DFT results

We ran RPBE//r2SCAN+rVV10 on the reaction AlCl3(NH3)* + NH3(g) → AlCl3(NH3)2* at a top Al atom (originally bonded to 3 O) on bare a-Al2O3 slab (lateral cell area of 1.11 nm²) (remark: not checked against measurements; a state may be metastable; one patch of a glass that a learned potential made) and found that its reaction energy of ligand uptake is -0.44 eV.
We ran rev-vdW-DF2 on the reaction Ir(MeCp)(cod)* + O* → Ir(MeCp)* + cyclo[CH(O)CH2CH2CHCHCH2CH2CH]* on Ir(211) (cod: 1,5-cyclooctadiene) (remark: this method puts whole depositions too far uphill) and found that its reaction energy with each species adsorbed separately is -0.50 eV.
When the gas-phase reaction Zn(mmp)2 → Zn(mmp) + mmp (mmp: 1-methoxy-2-methyl-2-propoxo) is calculated with CCSD(T)//PBE0-D3(BJ) (remark: not checked against measurements), the bond dissociation enthalpy at 298 K is 430.1 kJ mol⁻¹.
We ran rev-vdW-DF2 with spin-orbit coupling on a 5-layer stack of MoS2 in AbA BcB AbA BcB AbA stacking (sites lettered from the bottom, anions in capitals) (remark: not checked against measurements) and found that its mean electrostatic potential at the atomic positions in layer 2 referenced to that in layer 1 (bottom layer counted first) is -51.1 mV, its mean electrostatic potential at the atomic positions in layer 3 referenced to that in layer 2 (bottom layer counted first) is 60.2 mV, its mean electrostatic potential at the atomic positions in layer 4 referenced to that in layer 3 (bottom layer counted first) is -60.2 mV and its mean electrostatic potential at the atomic positions in layer 5 referenced to that in layer 4 (bottom layer counted first) is 51.1 mV.